- TbRu2B2 (I4/mmm, No. 139): HSEsol calculated energy band gap 0.00 eV
- In3BP3As (R3m): SevenNet-0 (machine-learned potential) E_f 0.08 eV atom⁻¹
- MgZn4S3Te2 (Cm, No. 8): HSE06 ω_max(Γ) of the simulation cell 341.2 cm^-1
- Ga4AlAs5 (I-4, No. 82): GFN1-xTB (tight binding) atomic volume 23.5 Å3/atom